Computed values

compound, case, method, remark, I_IR per cell (E ⊥ surface) [km/mol]
α-cristobalite SiO2(101) with a single-silanol density of 4.9 nm⁻², "band of the Si-O stretch of OH bonded to Si (mixed with the motion of the slab's own bonds; the lower in wavenumber of 2 such; one mode per cell) at the reacting site before the step O-HfI3* + H2O → O-HfI2(OH)* + HI (earlier: HfI4 binds at O-H and loses I as HI), 1.6 nm² cell", PBEsol, not checked against measurements, 12